First-principles data

Calculations on missing O atom near the interface of amorphous SiO2 with amorphous InGaZnO4 (distance from interface 2 into the amorphous InGaZnO4: 0.7 Å) with DFT-r2SCAN (remark: one site in one model; one charge is only metastable; the glass itself may hold the carrier; the defect moves or rebonds away from this site; a lower structure may be missing; the same calculation in HSE06 missed its lab check) yield a Fermi level above the amorphous InGaZnO4 VBM at which charge states +2 and 0 have equal formation energy of 2.30 eV.